Calculations on the (100) face of GaCsBr4 (#62) (film thickness 12.2 Å) with DFT (PBEsol) yield a surface energy of 0.06 J m⁻².
Calculations on a neutral O vacancy (site 1 of 4) in Hf2TiN2O3 (Amm2) (48-atom cell) with HLE16 yield a computed largest gap near EF of 1.357 eV and a computed HOMO-LUMO gap of 0.374 eV.
Calculations on Y substituting for Sc (site 1 of 2) in MgSc2GeO6 (R3) (1 in 14) with GW (G0W0 from r²SCAN) yield a computed largest gap near EF of 6.870 eV and a computed HOMO-LUMO gap of 6.870 eV.
Calculations on the (010) surface of SrLaO4 (Cm) (8.1 Å film) with HISS yield a VBM depth below vacuum of 5.38 eV.
With r2SCAN meta-GGA, we obtain for a neutral As vacancy (V_As) (site 1 of 3) in Ga3In3N2As4 (#8) (36-atom simulation cell) an average nearest-neighbor outward relaxation at the defect site of -0.238 angstrom and a largest host-atom relaxation distance of 0.691 angstrom.
Calculations on the (110) face of B2 ZnEr (#221) (film thickness 9.9 Å) with DFT (PBEsol) (remark: doubtful: the run may have ended in a false, metastable or unconverged electronic or spin state) yield a surface energy of 1.15 J m⁻².
Calculations on the (11-20) surface of LaAu2AgAl2 (P-3m1) (11.0 Å film) with r2SCAN meta-GGA yield a vacuum work function of 4.01 eV.
With DFT (PBEsol), we obtain for a (110) film of TiVO4 (about 14 Å thick ({112} on the underlying tetragonal axes), with S for the outermost O) a vacuum work function of 5.28 eV.